Simulation summary

Al2Si2O7 [P21/c] by r²SCAN -> unit cell dimension a 4.737 Å, b 9.293 Å, cell length c 5.349 Å
famatinite Cu3SbS4 [I-42m], Fe substituting for Cu (site 1 of 2), 1 in 12 by r²SCAN -> unit cell dimension a 5.410 Å, cell length c 10.70 Å, doped-site bond distance d_avg, averaged over the 4 nearest neighbours 2.273 Å, relative change in volume per atom 1.078 %
Zn2Cd3SeTe4 [R3m] by r²SCAN -> unit cell dimension a 4.446 Å, cell length c 54.73 Å
ZnAu2Sc2Mg3 [P-4m2] by r²SCAN -> unit cell dimension a 4.691 Å, cell length c 6.751 Å
ZnCdTe2 [R3m], aluminum dopant on a cadmium site (AlCd), on 1 of 7 sublattice sites by r²SCAN -> unit cell dimension a 4.453 Å, cell length c 22.18 Å, doped-site bond distance d_avg, averaged over the 4 nearest neighbours 2.654 Å, relative change in volume per atom -0.232 %
TiTa3C4 [I4/mmm] by r²SCAN -> unit cell dimension a 4.442 Å, cell length c 8.859 Å
Cu2NiPt [I4/mmm], manganese dopant on a nickel site (MnNi), on 1 of 8 sublattice sites by r²SCAN (remark: doubtful) -> unit cell dimension a 3.675 Å, cell length c 7.331 Å, doped-site bond distance d_avg, averaged over the 12 nearest neighbours 2.621 Å, relative change in volume per atom 1.148 %
AlCu2Co, film, in (11-20) orientation,, slab thickness of about 8 Å by PBEsol -> unit cell dimension a 4.510 Å, b 8.174 Å, mean nearest-neighbor separation 2.396 Å, vertical distance between the top and bottom atoms 6.952 Å